First-principles data

With DFT (r2SCAN), we obtain for Ca_Ba in orthorhombic Ag2BaSb2 [Cmme] (substituted fraction x = 1/6) an electronic density of states near the Fermi level (within about 0.4 eV) of 0.282 states/eV per atom.

With r2SCAN+rVV10, we obtain for hexagonal Co12P7Zr2 [P-6] an electronic density of states near the Fermi level (within about 0.4 eV) of 0.417 states/eV per atom, a spin polarization around the Fermi energy of 15.58 % and a maximum site-projected spin moment of 1.275 μ_B.

Calculations on Y6Si2SbTe3 [P-1] with hybrid DFT (HSE06) yield an electronic density of states near the Fermi level (within about 0.4 eV) of 0.203 states/eV per atom.

Calculations on orthorhombic AuGaZr [Pnma] with DFT (r2SCAN) yield an electronic density of states near the Fermi level (within about 0.4 eV) of 0.350 states/eV per atom.

With vdW-DF-cx, we obtain for Ga_Ge in hexagonal Ge3Y5 [P63/mcm] (substituted fraction x = 1/12) an electronic density of states near the Fermi level (within about 0.4 eV) of 0.646 states/eV per atom.

With DFT (r2SCAN), we obtain for Tl_Pb in rhombohedral O6Pb2RuTa [R-3] (substituted fraction x = 1/6) an electronic density of states near the Fermi level (within about 0.4 eV) of 0.269 states/eV per atom, a spin polarization around the Fermi energy of -93.68 %, a net spin magnetisation per cell of 4 μ_B and a maximum site-projected spin moment of 0.927 μ_B.

With optB86b-vdW, we obtain for Pb_Al (site 2 of 5) in tetragonal Al7La2Mg [P-4m2] (substituted fraction x = 1/28) an electronic density of states near the Fermi level (within about 0.4 eV) of 0.485 states/eV per atom.

With DFT (PBEsol), we obtain for rhombohedral Ag12AuSn6 [R-3] an electronic density of states near the Fermi level (within about 0.4 eV) of 0.308 states/eV per atom.

Calculations on Ge_Al (site 1 of 4) in trigonal Al8LaMg3 [P3m1] (x_Ge = 12.5%) with DFT (LDA) yield an electronic density of states near the Fermi level (within about 0.4 eV) of 0.440 states/eV per atom.

Calculations on orthorhombic AlGa2Sc12Zn [Imm2] with DFT (PBEsol) yield an electronic density of states near the Fermi level (within about 0.4 eV) of 1.338 states/eV per atom and a mixing energy relative to Sc6GaAl and Sc6GaZn in the P-6m2 structure of 0.255 meV per atom.

With DFT (r2SCAN), we obtain for Zn_Ca^× in tetragonal Ca2Cu4Ge3Zn [P-4m2] (30-atom simulation cell) an electronic density of states near the Fermi level (within about 0.4 eV) of 0.361 states/eV per atom.

Calculations on Zn substituting for Al (site 6 of 10) in Ag3Al5 [P3m1] (10% Zn) with DFT (r2SCAN) yield an electronic density of states near the Fermi level (within about 0.4 eV) of 0.324 states/eV per atom.

With DFT (LDA), we obtain for Li_i^× in trigonal Se10Sn3Ta2 [P-3m1] (45-atom simulation cell) an electronic density of states near the Fermi level (within about 0.4 eV) of 0.349 states/eV per atom.

With DFT (PBEsol), we obtain for a vanadium-on-Ir substitution in L12 Ir3Nb (substituted fraction x = 1/24) an electronic density of states near the Fermi level (within about 0.4 eV) of 0.503 states/eV per atom.

Calculations on Cu substituting for Ru (next to 1 Co, 4 Ru, 8 Si and 1 W) in WRu3CoSi5 [P4mm] (1 in 12) with HISS yield an electronic density of states near the Fermi level (within about 0.4 eV) of 0.299 states/eV per atom.

Calculations on Co_Cr in tetragonal Cr2LaP2 [I4/mmm] (substituted fraction x = 1/10) with DFT (PBEsol) yield an electronic density of states near the Fermi level (within about 0.4 eV) of 0.914 states/eV per atom, a spin polarization around the Fermi energy of 15.10 %, a net spin magnetisation per cell of 7.384 μ_B and a maximum site-projected spin moment of 1.078 μ_B.